According to r²SCAN+rVV10, a Cl atom (bonded to Si, and to Si of the surface) of intact adsorbed SiMe2Cl2 on adsorbate-free Si(100) with buckled Si-Si dimers in a p(2×2) arrangement (surface coverage 0.85 nm⁻²) (remark: at best metastable, as a reacted form is lower) has a bond length Cl-Si of 2.14 Å, a bond length Cl-Si (to the surface) of 2.50 Å and a height above the adsorbate-free surface's top heavy atom of 1.6 Å.